DFT results

[r²SCAN+SOC] V5Al (space group Cmmm): density of electronic states g(E) within roughly 0.2 eV on either side of the Fermi level = 0.887 states/eV per atom
[N12] TiRh2 (space group P63/mmc): average volume per atom = 14.1 Å3/atom
[DFT-r2SCAN] Ca2SnPtO6 (space group C2/m): calculated density = 6.837 g/cm3, mean nearest-neighbour distance = 2.105 Å, cell length a = 10.16 Å, lattice parameter b = 3.137 Å, cell length c = 7.464 Å, β angle of the conventional unit cell = 90.23 degrees
[TASK] Al2TeSeAt2 (space group P-1) (remark: doubtful): hole effective mass (harmonic mean over directions) = 0.750 m₀
[optB88-vdW] ordered CdS0.5Se0.5 (space group I41/amd): theoretical bandgap = 0.00 eV
[DFT-HSE06] BaMgAg (space group P4/nmm) (remark: doubtful: it includes the strain energy of another functional's geometry): heat of formation = -0.19 eV/atom
[PET-OMAD-S (machine-learned potential)] InAl2As3 (space group Imm2): bulk modulus = 62 GPa
[DFT (LDA)] SnGeS3 (space group R-3): C44 = 31.13 GPa, polycrystalline Poisson's ratio ν (Hill average) = 0.318